{"formula": "gaseous InMe2(NEtMe)", "case": "name: (ethylmethylamido)dimethylindium", "xc": "binary-encounter-Bethe (BEB) theory on G0W0 levels//ωB97X-D3(BJ)", "remark": "not checked against measurements", "total electron impact ionisation cross-section at 50 eV [Å²]": 22.0, "total electron impact ionisation cross-section at 70 eV [Å²]": 23.2, "total electron impact ionisation cross-section at 100 eV [Å²]": 22.5, "total electron impact ionisation cross-section at 200 eV [Å²]": 17.9, "total electron impact ionisation cross-section at 500 eV [Å²]": 10.6, "total electron impact ionisation cross-section at 1000 eV [Å²]": 6.46}
{"formula": "gaseous InMe(iPr)", "case": "name: isopropyl(methyl)indium", "xc": "binary-encounter-Bethe (BEB) theory on G0W0 levels//ωB97X-D3(BJ)", "remark": "not checked against measurements", "total electron impact ionisation cross-section at 50 eV [Å²]": 16.9, "total electron impact ionisation cross-section at 70 eV [Å²]": 17.6, "total electron impact ionisation cross-section at 100 eV [Å²]": 17.0, "total electron impact ionisation cross-section at 200 eV [Å²]": 13.4, "total electron impact ionisation cross-section at 500 eV [Å²]": 7.92, "total electron impact ionisation cross-section at 1000 eV [Å²]": 4.83}
{"formula": "gaseous MoCp(NH2)2", "case": "name: diamido(cyclopentadienyl)molybdenum", "xc": "binary-encounter-Bethe (BEB) theory on G0W0 levels//ωB97X-D3(BJ)", "remark": "not checked against measurements; a ground state's spin is unsure", "total electron impact ionisation cross-section at 50 eV [Å²]": 24.2, "total electron impact ionisation cross-section at 70 eV [Å²]": 25.1, "total electron impact ionisation cross-section at 100 eV [Å²]": 24.2, "total electron impact ionisation cross-section at 200 eV [Å²]": 19.0, "total electron impact ionisation cross-section at 500 eV [Å²]": 11.1, "total electron impact ionisation cross-section at 1000 eV [Å²]": 6.72}
{"formula": "gaseous Cr(CO)4(OH2)", "case": "name: aquatetracarbonylchromium", "xc": "binary-encounter-Bethe (BEB) theory on G0W0 levels//ωB97X-D3(BJ)", "remark": "not checked against measurements", "total electron impact ionisation cross-section at 50 eV [Å²]": 17.6, "total electron impact ionisation cross-section at 70 eV [Å²]": 19.5, "total electron impact ionisation cross-section at 100 eV [Å²]": 19.8, "total electron impact ionisation cross-section at 200 eV [Å²]": 17.0, "total electron impact ionisation cross-section at 500 eV [Å²]": 10.7, "total electron impact ionisation cross-section at 1000 eV [Å²]": 6.66}
{"formula": "gaseous Si(iPr)3", "case": "name: triisopropylsilicon", "xc": "binary-encounter-Bethe (BEB) theory on G0W0 levels//ωB97X-D3(BJ)", "remark": "not checked against measurements", "total electron impact ionisation cross-section at 50 eV [Å²]": 30.1, "total electron impact ionisation cross-section at 70 eV [Å²]": 31.3, "total electron impact ionisation cross-section at 100 eV [Å²]": 30.0, "total electron impact ionisation cross-section at 200 eV [Å²]": 23.2, "total electron impact ionisation cross-section at 500 eV [Å²]": 13.3, "total electron impact ionisation cross-section at 1000 eV [Å²]": 8.00}
{"formula": "gaseous Ti(tBu)(OMe)3", "case": "name: (tert-butyl)trimethoxotitanium", "xc": "binary-encounter-Bethe (BEB) theory on Hartree-Fock orbitals with an ωB97M-V threshold", "remark": "not checked against measurements", "total electron impact ionisation cross-section at 50 eV [Å²]": 24.4, "total electron impact ionisation cross-section at 70 eV [Å²]": 26.5, "total electron impact ionisation cross-section at 100 eV [Å²]": 26.4, "total electron impact ionisation cross-section at 200 eV [Å²]": 21.6, "total electron impact ionisation cross-section at 500 eV [Å²]": 13.0, "total electron impact ionisation cross-section at 1000 eV [Å²]": 7.93}
{"formula": "gaseous TaMe3", "case": "name: trimethyltantalum", "xc": "binary-encounter-Bethe (BEB) theory on G0W0 levels//ωB97X-D3(BJ)", "remark": "not checked against measurements; a ground state's spin is unsure; spin-contaminated", "total electron impact ionisation cross-section at 50 eV [Å²]": 16.9, "total electron impact ionisation cross-section at 70 eV [Å²]": 17.2, "total electron impact ionisation cross-section at 100 eV [Å²]": 16.2, "total electron impact ionisation cross-section at 200 eV [Å²]": 12.4, "total electron impact ionisation cross-section at 500 eV [Å²]": 7.07, "total electron impact ionisation cross-section at 1000 eV [Å²]": 4.24}
{"formula": "gaseous LaHEt2", "case": "name: diethylhydridolanthanum", "xc": "binary-encounter-Bethe (BEB) theory on G0W0 levels//ωB97X-D3(BJ)", "remark": "not checked against measurements", "total electron impact ionisation cross-section at 50 eV [Å²]": 19.8, "total electron impact ionisation cross-section at 70 eV [Å²]": 20.2, "total electron impact ionisation cross-section at 100 eV [Å²]": 19.1, "total electron impact ionisation cross-section at 200 eV [Å²]": 14.6, "total electron impact ionisation cross-section at 500 eV [Å²]": 8.29, "total electron impact ionisation cross-section at 1000 eV [Å²]": 4.96}
{"formula": "gaseous Sn(allyl)", "case": "name: (allyl)tin", "xc": "binary-encounter-Bethe (BEB) theory on G0W0 levels//ωB97X-D3(BJ)", "remark": "not checked against measurements", "total electron impact ionisation cross-section at 50 eV [Å²]": 13.3, "total electron impact ionisation cross-section at 70 eV [Å²]": 13.3, "total electron impact ionisation cross-section at 100 eV [Å²]": 12.3, "total electron impact ionisation cross-section at 200 eV [Å²]": 9.17, "total electron impact ionisation cross-section at 500 eV [Å²]": 5.14, "total electron impact ionisation cross-section at 1000 eV [Å²]": 3.06}
{"formula": "gaseous SiH2(NEtMe)", "case": "name: (ethylmethylamido)dihydridosilicon", "xc": "binary-encounter-Bethe (BEB) theory on G0W0 levels//ωB97X-D3(BJ)", "remark": "not checked against measurements", "total electron impact ionisation cross-section at 50 eV [Å²]": 15.1, "total electron impact ionisation cross-section at 70 eV [Å²]": 15.7, "total electron impact ionisation cross-section at 100 eV [Å²]": 15.0, "total electron impact ionisation cross-section at 200 eV [Å²]": 11.6, "total electron impact ionisation cross-section at 500 eV [Å²]": 6.70, "total electron impact ionisation cross-section at 1000 eV [Å²]": 4.02}
{"formula": "gaseous Hf(NMe2)2(OMe)", "case": "name: bis(dimethylamido)(methoxo)hafnium", "xc": "binary-encounter-Bethe (BEB) theory on G0W0 levels//ωB97X-D3(BJ)", "remark": "not checked against measurements", "total electron impact ionisation cross-section at 50 eV [Å²]": 26.9, "total electron impact ionisation cross-section at 70 eV [Å²]": 28.2, "total electron impact ionisation cross-section at 100 eV [Å²]": 27.3, "total electron impact ionisation cross-section at 200 eV [Å²]": 21.6, "total electron impact ionisation cross-section at 500 eV [Å²]": 12.6, "total electron impact ionisation cross-section at 1000 eV [Å²]": 7.65}
{"formula": "gaseous MnMe(CO)2", "case": "name: dicarbonyl(methyl)manganese", "xc": "binary-encounter-Bethe (BEB) theory on G0W0 levels//ωB97X-D3(BJ)", "remark": "not checked against measurements", "total electron impact ionisation cross-section at 50 eV [Å²]": 12.6, "total electron impact ionisation cross-section at 70 eV [Å²]": 13.7, "total electron impact ionisation cross-section at 100 eV [Å²]": 13.7, "total electron impact ionisation cross-section at 200 eV [Å²]": 11.6, "total electron impact ionisation cross-section at 500 eV [Å²]": 7.20, "total electron impact ionisation cross-section at 1000 eV [Å²]": 4.49}